Calculated properties

In the lab, InN (wurtzite, P63mc) shows a formation enthalpy of -4.6 kcal/mol (298 K). According to r2SCAN+rVV10, InN (space group F-43m) has a formation energy per atom of -0.14 eV atom⁻¹.